Computed values

## Sr₃Ag₃Cd₂ in Cmcm, neutral vacant Sr site (Va_Sr), μ_Sr at the Sr-rich limit
DFT-r2SCAN results
formation energy E_f: 1.8 eV

## orthorhombic strontium stannate in Pnma, neutral vacant O site (Va_O), μ_O at the O-rich limit
DFT-r2SCAN results
formation energy E_f: 4.7 eV

## BaCdO₂ in Pnma, neutral vacant Cd site (Va_Cd), μ_Cd at the Cd-rich limit
DFT-r2SCAN results
formation energy E_f: 4.1 eV

## TlEr₃Te₂ in C2/m, neutral vacant Tl site (Va_Tl), μ_Tl at the Tl-rich limit
r2SCAN+rVV10 results
formation energy E_f: 2.1 eV

## AlGeO₃ in P3̄1m, neutral vacant O site (Va_O), μ_O at the O-rich limit
DFT-HSE06 results
formation energy E_f: 4.6 eV

## Nb₅Pt₃ in Cmmm, neutral vacant Nb site (Va_Nb), μ_Nb at the Nb-rich limit
DFT-r2SCAN results
formation energy E_f: 1.9 eV

## Sr₂AgZn₇ in Amm2, neutral vacant Zn site (Va_Zn), μ_Zn at the Zn-rich limit
r2SCAN+rVV10 results
formation energy E_f: 0.7 eV

## CuCd₂GaS₄ in I4̄2m, neutral vacant Cu site (Va_Cu), μ_Cu at the Cu-rich limit
DFT-r2SCAN results
formation energy E_f: 0.8 eV

## LiSr₄B₃N₆ in Im3̄m, neutral vacant B site (Va_B), μ_B at the B-rich limit
DFT-r2SCAN results
formation energy E_f: 4.8 eV

## chalcopyrite silver gallium selenide, neutral vacant Ag site (Va_Ag), μ_Ag at the Ag-rich limit
r2SCAN+rVV10 results
formation energy E_f: 0.6 eV

## Li₂Ag₆Al in P4₂/mnm, neutral vacant Li site (Va_Li), μ_Li at the Li-rich limit
DFT-r2SCAN results
formation energy E_f: 1.2 eV

## kusachiite (copper bismuth oxide), neutral vacant O site (Va_O), μ_O at the O-rich limit
DFT-PBEsol results
formation energy E_f: 2.6 eV

## Na₂CeMnO₄ in I4̄m2, neutral vacant Mn site (Va_Mn), μ_Mn at the Mn-rich limit
r2SCAN+U results
formation energy E_f: 1.9 eV

## SrAuSn₃ in I4mm, neutral vacant Sn site (Va_Sn), μ_Sn at the Sn-rich limit
DFT-r2SCAN results
formation energy E_f: 0.5 eV

## SiPN₃ in Cc, neutral vacant Si site (Va_Si), μ_Si at the Si-rich limit
r2SCAN+rVV10 results
formation energy E_f: 9.2 eV

## DyHf₄N₆ in Cmcm, neutral vacant N site (Va_N), μ_N at the N-rich limit
DFT-r2SCAN results
formation energy E_f: 4.3 eV

## B-niobium pentoxide, neutral vacant O site (Va_O), μ_O at the O-rich limit
DFT-r2SCAN results
formation energy E_f: 5.3 eV

## rhombohedral LaGaO3 in R-3c, neutral La vacancy, La-rich
DFT-r2SCAN results
formation energy E_f: 13.4 eV

## CaPt₂AlSi in P4/nmm, neutral vacant Ca site (Va_Ca), μ_Ca at the Ca-rich limit
DFT-r2SCAN results
formation energy E_f: 3.4 eV

## Hf3Si2 in P4/mbm, neutral Hf vacancy, Hf-rich
DFT-r2SCAN results
formation energy E_f: 3.5 eV

## β-magnesium molybdate in C2/m, neutral vacant O site (Va_O), μ_O at the O-rich limit
DFT-r2SCAN results
formation energy E_f: 4.7 eV

## ErNbN₂ in P6₃/mmc, neutral vacant N site (Va_N), μ_N at the N-rich limit
DFT-r2SCAN results
formation energy E_f: 4.5 eV

## monoclinic Gd₂MoO₆, neutral vacant Mo site (Va_Mo), μ_Mo at the Mo-rich limit
r2SCAN+U results
formation energy E_f: 10.9 eV

## zinc manganite in I4₁/amd, neutral vacant Mn site (Va_Mn), μ_Mn at the Mn-rich limit
r2SCAN+U results
formation energy E_f: 5.5 eV